DFT results

* CH3CH(CH3)OH adsorbed on the Ir(111) surface with 1.9 preadsorbed EtCp ligands per nm², 1.61 nm² cell: RPBE//rev-vdW-DF2 (remark: the same calculation in rev-vdW-DF2 missed its lab check on clean surfaces; the clean surface's cell may differ in width; it binds differently on the clean surface) coverage-induced change in adsorption energy from the clean surface (positive if weaker) 0.03 eV
* HCOO on the DMBD-covered Ru(10-15) surface (1.2 DMBD nm⁻²), 1.69 nm² cell, dmbd: 2,3-dimethylbutadiene: rev-vdW-DF2 (remark: this method missed its lab check on clean surfaces; the clean surface's cell may differ in width) coverage-induced change in adsorption energy from the clean surface (positive if weaker) -0.03 eV